AuSb3Se3 in P2_1/m / r2SCAN+rVV10 / mean Bader charge (Au): -0.65 e / mean Bader charge (Sb): 0.81 e / mean Bader charge (Se): -0.60 e
C7H5N3O2 in P-1 / r2SCAN+rVV10 / electron mass (at 7° from [111]): 1.4 m_e / electron mass (at 17° from the normal to the bc plane): 3.0 m_e / electron mass (at 32° from [11−1]): 4.8 m_e